Calculated properties

| Crystal | Space group | System | Method | Remark | Result |
|---|---|---|---|---|---|
| GaAl₂P₂Sb | I4̄m2 | (100) slab, slab thickness = 4.0 Å | HSE06 | doubtful: it includes the strain energy of another functional's geometry | γ_surf 0.58 J/m2 |
| In₆TeS₂Se₃ | Cm | 2D form, thickness 1 layer | r2SCAN | doubtful: it includes the strain energy of another functional's geometry | ΔEf -0.64 eV/atom |
| antifluorite magnesium plumbide | - | - | LDA | - | D(E) averaged from about 0.4 eV below to about 0.4 eV above EF 0.143 states/eV per atom |
| uranium oxysulfide (UOS) | P4/nmm | (100) slab, slab thickness = 7.5 Å | r2SCAN | - | maximum atom-resolved spin moment 2.191 Bohr magnetons |
| Ba₂MgO₃ | C2/c | (001) slab, slab thickness = 18.7 Å | MACE-MPA-0 (machine-learned potential) | - | γ_surf 0.67 J/m2 |
| Zr₆Al₂GaN₃ | C2/m | - | PET-OMat-S (machine-learned potential) | - | polycrystalline shear wave velocity 3.217 km/s; ΘD (elastic) 419.5 K |
| CsGdTe4 | P4/nbm | neutral Gd vacancy, 24-atom cell | HSE06 | doubtful | maximum atom-resolved spin moment 6.891 Bohr magnetons |
| Cd₂HgS₃ | P6₃mc | neutral Cd vacancy (site 2 of 2), 36-atom supercell | r2SCAN | - | mean outward relaxation of the nearest neighbours around the defect -0.082 Å; max. displacement of host atoms 0.159 Å |
| NaTaN₂ | I4̄2d | - | PBEsol | - | electron effective mass 0.72 m0 |
| SnGe₆Se₃Te₄ | Cm | Al on the Sn site, on 1 of 4 sublattice sites | HSE06 | - | calculated largest energy gap near the Fermi level 0.204 eV; calculated energy gap between occupied and unoccupied states 0.000 eV |
| InBiTe₂ | R3m | (112̄0) slab, slab thickness = 13.1 Å | TASK | - | ionization energy 4.52 eV |
| VMo2CrN4 | P3m1 | - | PBEsol | without LO-TO splitting | top zone-centre optical mode 659 cm⁻¹ |
| Fe₄RhNi₃ | Pmma | neutral Rh-on-Ni antisite defect (site 3 of 3), 32-atom supercell, referenced to the pure elements | r2SCAN | doubtful: the cells may differ in a second way, such as a distortion that only some of them made, so their differences needn't come from the stated change | E_form -0.52 eV |
| TiNbMo₆ | Amm2 | neutral Mo vacancy (site 1 of 4), 32-atom supercell, referenced to the pure elements | r2SCAN+SOC | doubtful: it includes the strain energy of another functional's geometry | E_form 4.44 eV |
| NaSeAsS | Cc | neutral As vacancy, 32-atom cell, from the pure elements | LDA | doubtful: it includes the strain energy of another functional's geometry | E_form 1.84 eV |
| UN | Fm-3m | - | LDA | - | total magnetic moment per atom 0.47 μB/atom |
| HfTiNi₂Si₂ | R3m | (112̄0) slab, slab thickness = 6.0 Å | r2SCAN | - | electron work function 4.18 eV |
| NbNi₄Ag | F4̄3m | - | PET-OMat-S (machine-learned potential) | - | GH 89.51 GPa; Hill Young's modulus EH 231.7 GPa; C11 281.7 GPa; C12 140.5 GPa; C44 104.9 GPa; highest Γ-point phonon frequency of the simulation cell 389.7 cm⁻¹ |
| anti-CdCl2-type cesium oxide | - | (112̄0) slab, slab thickness = 6.2 Å | LDA | doubtful: it includes the strain energy of another functional's geometry | γ_surf 0.29 J/m2 |
| In8SeS7 | Pm | Cl substituting for S (site 4 of 7), 1 in 14 | r2SCAN+D3(BJ)-ATM | - | substitution energy 0.42 eV |
| Cs4HClBr2 | P2/m | neutral Br-on-Cl antisite, 32-atom cell | RS-DDH | - | calculated largest energy gap near the Fermi level 5.909 eV; calculated energy gap between occupied and unoccupied states 5.909 eV |
| KRbReBr₆ | F4̄3m | - | PET-OMat-S (machine-learned potential) | not the ground state | compression modulus 9 GPa |
| Hf4FePt | P4/mcc | - | r2SCAN | - | D(E) averaged from about 0.4 eV below to about 0.4 eV above EF 0.932 states/eV per atom |
| AgSO4 | P-1 | neutral O vacancy (site 4 of 4), 36-atom cell | r2SCAN | - | mean outward relaxation of the nearest neighbours around the defect -0.485 Å; max. displacement of host atoms 1.356 Å |
| CaMgAu₂ | - | film, in (101̄0) orientation,, ≈9-Å-thick layer, indices in the ordered crystal's lattice basis | HSEsol | - | calculated band gap Eg 0.00 eV |
| FeRu2B3 | R32 | - | PBEsol | - | mean atomic volume 9.3 Å³ per atom |
| La₆SbTe₃S₂ | C2/m | - | HSE06 | doubtful: it includes the strain energy of another functional's geometry | ΔEf -1.94 eV/atom |
| B2 HfRu | Pm-3m | (110) surface, 4.5 Å film | r2SCAN | - | average nearest-neighbor distance 2.635 Å; vertical distance between the film's topmost and bottommost nuclei 2.215 Å; shortest interatomic distance d_min 2.635 Å |
| MnFeCu2Te4 | P-42m | - | AM05 | not the ground state | D(E) averaged from about 0.4 eV below to about 0.4 eV above EF 0.733 states/eV per atom; spin polarization near EF -4.11 %; maximum atom-resolved spin moment 3.133 Bohr magnetons |
| BaNiSe2O8 | R-3 | neutral O vacancy (3-fold site), 36-atom cell | HISS | - | calculated largest energy gap near the Fermi level 5.451 eV; calculated energy gap between occupied and unoccupied states 5.451 eV; net spin magnetization integrated over the cell 6 Bohr magnetons; maximum atom-resolved spin moment 1.795 Bohr magnetons |
| YCo₄Sn₆ | I4̄2m | - | MS-PBEl | - | D(E) averaged from about 0.4 eV below to about 0.4 eV above EF 0.551 states/eV per atom |
| VNiGe | Pnma | (110) slab, slab thickness = 9.3 Å | PBEsol | - | γ_surf 2.29 J/m2 |